We ran rMS-RPBEl on a (110)-oriented film of In2Te (thickness: approx. 12 Å) and found that its work function is 4.0 eV.
We ran DFT-HSE06 on Na3Sr3AsSb2 (P-62m) and found that its computed band gap is 1.6 eV.